Task: estimate the optB88-vdW//rev-vdW-DF2 result for N₂H₄(ads) → NH₂NH(ads) + H(ads) on Ru(101̄5) at an O precoverage of 8.9 nm⁻² (cell cross-section 1.35 nm^2) (remark: the same calculation in rev-vdW-DF2 missed its lab check on clean surfaces' barriers; the layer rearranges into a higher form than its reference, and a lower one may exist; the search may have missed a lower arrangement of the layer; any barrier to entering the layer is left out).
Answer: energy of the transition state relative to the gas-phase reactant -0.80 eV